Calculated properties

gas-phase ligand-exchange reaction HfCl<sub>4</sub> + Ga(CH<sub>3</sub>)<sub>3</sub> → Hf(CH<sub>3</sub>)Cl<sub>3</sub> + Ga(CH<sub>3</sub>)<sub>2</sub>Cl | ωB97X-D3(BJ) | bond length r(Hf–Cl) (reactant 1, reacting bond) 2.31 Å | Mayer bond order of the first reactant's reacting hafnium–chlorine bond 1.17 | Hf Hirshfeld charge (first reactant) 0.66 e | length of the gallium–carbon bond that reacts in the second reactant 1.97 Å | Mayer bond order of the second reactant's reacting gallium–carbon bond 1.03 | Hirshfeld partial charge on the Ga atom of the second reactant 0.52 e